DFT results

When YBi7Zn16V8O48 (P1, triclinic) is calculated with r2SCAN, the density is 6.07 g/cm³, the energy above competing phases is 16 meV/atom and the cohesive energy is 4.71 eV/atom.

When PtSnSe (P2_13, cubic) is calculated with r2SCAN+rVV10, the density is 10.47 g/cm³, the energy above competing phases is 8 meV/atom and the cohesive energy is 4.74 eV/atom.

We ran r2SCAN on AgHg2AlTe4 (I-42m, tetragonal) and found that its density is 6.57 g/cm³, its energy above competing phases is 3 meV/atom and its cohesive energy is 2.37 eV/atom.

We ran r2SCAN on Mg2ScCr3S8 (R-3m, rhombohedral) and found that its density is 3.07 g/cm³, its energy above competing phases is 21 meV/atom and its cohesive energy is 4.40 eV/atom.

We ran r2SCAN on Sr7Sn3O2 (Cmmm) and found that its density is 4.88 g/cm³, its energy above competing phases is 99 meV/atom, its cohesive energy is 3.78 eV/atom and its states at Fermi level is 0.35 per eV per atom.

We ran r2SCAN on Sc3ReO (Cmcm, orthorhombic) and found that its density is 6.91 g/cm³, its energy above competing phases is 94 meV/atom, its cohesive energy is 5.80 eV/atom and its states at Fermi level is 0.43 per eV per atom.

We ran r2SCAN on Ca2ScTaO6 (P21/c) and found that its density is 5.48 g/cm³, its energy above competing phases is -31 meV/atom and its cohesive energy is 6.82 eV/atom.

We ran r2SCAN on Zr27VTe26 (P-6m2) and found that its density is 7.40 g/cm³, its energy above competing phases is 66 meV/atom, its cohesive energy is 4.97 eV/atom and its states at Fermi level is 0.21 per eV per atom.

We ran r2SCAN+rVV10 on Hg7Cd8AuTe8S8 (P1, triclinic) and found that its density is 6.72 g/cm³, its energy above competing phases is 100 meV/atom, its cohesive energy is 2.38 eV/atom and its states at Fermi level is 0.20 per eV per atom.

When K2(NO2)(NO3) (P1, triclinic) is calculated with r2SCAN, the density is 2.06 g/cm³, the energy above competing phases is 17 meV/atom and the cohesive energy is 3.84 eV/atom.

We ran r2SCAN on SrAg2GeS4 (I222) and found that its density is 4.63 g/cm³, its energy above competing phases is -23 meV/atom and its cohesive energy is 3.79 eV/atom. Experimentally, SrAg2GeS4 (tetragonal, I-42m) has a density of 4.688 g/cm³ (calculated from X-ray cell).

We ran r2SCAN on MgZn2-type ZrRu2 and found that its density is 9.93 g/cm³, its energy above competing phases is 80 meV/atom, its cohesive energy is 6.49 eV/atom and its states at Fermi level is 0.96 per eV per atom.